First-principles data

compound, symmetry, theory, remark, enthalpy of mixing ΔH_mix from the Pnnm end members AgCNS and AgCNTe [meV per atom]
monoclinic Ag4C4N4Te3S, Pm, vdW-DF2, doubtful: it includes the strain energy of another functional's geometry, 8.398
orthorhombic Ag2C2N2TeS, Pmn2_1, M06-SX, doubtful: it includes the strain energy of another functional's geometry, 15.04